Simulation summary

| crystal | space group | functional | result |
|---|---|---|---|
| MgO<sub>6</sub>ThU | P-31c, #163 | DFT-r2SCAN | average atomic basin volume of magnesium from Bader analysis 4.7 Å^3; average atomic basin volume of thorium from Bader analysis 18.6 Å^3; average atomic basin volume of uranium from Bader analysis 14.1 Å^3; average atomic basin volume of oxygen from Bader analysis 15.1 Å^3 |
| C<sub>18</sub>H<sub>14</sub>N<sub>8</sub> | P-1, #2 | DFT-HSE06 | calculated E<sub>g</sub> (direct) 4.11 eV; calculated SOC-corrected band gap 4.11 eV |
| Y2SnN | P63/mmc | DFT-r2SCAN | mean net atomic charge of Y from Bader analysis 1.65 e; mean net atomic charge of Sn from Bader analysis -1.24 e; mean net atomic charge of N from Bader analysis -2.06 e |
| RbMn2PuBr8 | P-3 | DFT-HSE06 | calculated band gap 3.20 eV |